Computed values

We ran DFT (PBEsol) on FeTi₂O₄ [Fd3̄m] and found that its density of states within about 0.4 eV of the Fermi level is 0.767 states/eV per atom and its spin polarisation near the Fermi level is -57.69 %.
We ran DFT (PBE) on v_W[0] (next to 6 Mo and 2 W) in ordered W₀.₃₇₅Mo₀.₆₂₅ [Pmmm] (32-atom host supercell) and found that its density of states within about 0.4 eV of the Fermi level is 0.601 states/eV per atom.
We ran DFT (PBE) on In substituting for Sn (site 3 of 5) in Sn5Ge4Si [Cm] (1 in 15) and found that its density of states within about 0.4 eV of the Fermi level is 0.108 states/eV per atom.
We ran r2SCAN+rVV10 on vanadium replacing tungsten (site 2 of 2) in WSiC₂ [P3m1] (1-in-8 replacement) (remark: doubtful: the cells may differ in a second way, such as a distortion that only some of them made, so their differences needn't come from the stated change) and found that its density of states within about 0.4 eV of the Fermi level is 0.343 states/eV per atom.
When Ta substituting for Lu in LuOs2 [P63/mmc] (25% Ta) is calculated with DFT (PBEsol), the density of states within about 0.4 eV of the Fermi level is 0.906 states/eV per atom.
When Zn_Si in WGeSi [P4/mmm] (25% Zn doping) is calculated with DFT (PBEsol), the density of states within about 0.4 eV of the Fermi level is 0.322 states/eV per atom.
When v_N[0] (site 3 of 3) in YSc₅N₆ [P3̄m1] (36-atom host supercell) is calculated with DFT (PBE), the density of states within about 0.4 eV of the Fermi level is 0.128 states/eV per atom.
We ran DFT (PBEsol) on V substituting for Nb in TaNbC2 [R-3m] (1 in 7) and found that its density of states within about 0.4 eV of the Fermi level is 0.347 states/eV per atom.
We ran r2SCAN+rVV10 on Teᵢ[0] in PtTe [R3̄m] (28-atom host supercell) and found that its density of states within about 0.4 eV of the Fermi level is 0.413 states/eV per atom.
When LaPdGa₆ [P4/mmm] is calculated with DFT (PBE), the density of states within about 0.4 eV of the Fermi level is 0.330 states/eV per atom.
We ran rev-vdW-DF2 on Ge2C3Si3 [P3m1] and found that its density of states within about 0.4 eV of the Fermi level is 0.146 states/eV per atom.
We ran DFT (PBE) on In substituting for Ge in diamond-cubic Ge [Fd-3m] (1 in 32) and found that its density of states within about 0.4 eV of the Fermi level is 0.111 states/eV per atom.
We ran DFT (PBE) on In_As[0] in In₂BP₂As [I4̄m2] (30-atom host supercell) (remark: doubtful) and found that its density of states within about 0.4 eV of the Fermi level is 0.233 states/eV per atom.
We ran rev-vdW-DF2 on v_Si[0] (site 1 of 4) in TiNbSi₄ [Amm2] (30-atom host supercell) and found that its density of states within about 0.4 eV of the Fermi level is 0.317 states/eV per atom.
We ran DFT (r2SCAN) on ordered Hf₃Zr₀.₅Ti₀.₅CN₃ [Pm] and found that its density of states within about 0.4 eV of the Fermi level is 0.297 states/eV per atom.
When S substituting for N (next to 1 Nb and 5 Ti) in ZrTi3NbN5 [I4mm] (20% S) is calculated with DFT (r2SCAN), the density of states within about 0.4 eV of the Fermi level is 0.394 states/eV per atom.
When Mo₁₂IrRhNi₂ [Fm3̄] is calculated with vdW-DF-cx, the density of states within about 0.4 eV of the Fermi level is 1.111 states/eV per atom and the energy of mixing from Mo6IrNi and Mo6RhNi in the Pm-3 structure is -0.717 meV/atom.
When S substituting for C in Hf2CO [R-3m] (14.3% S) is calculated with optB86b-vdW, the density of states within about 0.4 eV of the Fermi level is 0.325 states/eV per atom.
When Hf₄CN₃ [Cmmm] is calculated with WC, the density of states within about 0.4 eV of the Fermi level is 0.255 states/eV per atom.
When Nᵢ[0] in NaCl-type InTe (32-atom host supercell) is calculated with DFT (PBEsol), the density of states within about 0.4 eV of the Fermi level is 0.405 states/eV per atom.
We ran SCAN on v_As[0] (next to 3 Mn and 6 Pd) in MnPdAs [P31m] (27-atom host supercell) and found that its density of states within about 0.4 eV of the Fermi level is 0.343 states/eV per atom, its spin polarisation near the Fermi level is 17.20 %, its net spin moment of the cell is 37.12 μB and its largest spin moment on one atom is 4.204 μB.
When Zr_Hf in HfNbCN [R3m] (7.69% Zr doping) is calculated with DFT (PBE), the density of states within about 0.4 eV of the Fermi level is 0.326 states/eV per atom.
When C substituting for P (next to 6 Al) in ScAl2P3 [P-6m2] (1 in 12) is calculated with DFT (PBEsol), the density of states within about 0.4 eV of the Fermi level is 0.309 states/eV per atom.
We ran DFT (r2SCAN) on W_Ti (site 2 of 2) in Ti₂AgAl₅ [P2] (12.5% W doping) and found that its density of states within about 0.4 eV of the Fermi level is 0.599 states/eV per atom.